[r2SCAN meta-GGA] SrPdAgGe2 [I-4m2, #119]: orbital-resolved DOS at EF for Sr 4d (eV⁻¹ per Sr atom) = 0.43, orbital-resolved DOS at EF for Pd 4d (eV⁻¹ per Pd atom) = 0.36, orbital-resolved DOS at EF for Ag 4d (eV⁻¹ per Ag atom) = 0.10, orbital-resolved DOS at EF for Ge 4s (eV⁻¹ per Ge atom) = 0.049, orbital-resolved DOS at EF for Ge 4p (eV⁻¹ per Ge atom) = 0.50